{"formula": "OH-terminated amorphous SiO2 (4.1 OH nm⁻²)", "case": "reaction [C4H9O3P]H* + Ru(EtCp)(dmpd) → [C4H9O3P]Ru(EtCp)* + Hdmpd (Ru(EtCp)(dmpd) = (2,4-dimethylpentadienyl)(ethylcyclopentadienyl)ruthenium) at a full inhibitor layer of butylphosphonic acid (bound by BuPO3H2 + OH* → PC4H10O3* + H2O; 3.4 per nm²), lateral cell area 1.45 nm², under 10 Pa of gas", "xc": "transition-state theory on HSE06-D3(BJ)//r2SCAN+rVV10", "remark": "not checked against measurements; a higher saddle may lie on the way; an unconfirmed saddle; one patch of a glass that a learned potential made; the product can fall back, so it assumes a further step that takes 1 s; the separated products may be too high; the slab has a lower form; with estimated vibrations", "log₁₀ of the net reaction rate per surface site (s⁻¹) at 150 °C, side reactions ignored": -12.5, "log₁₀ of the net reaction rate per surface site (s⁻¹) at 250 °C, side reactions ignored": -11.4, "log₁₀ of the net reaction rate per surface site (s⁻¹) at 350 °C, side reactions ignored": -9.7}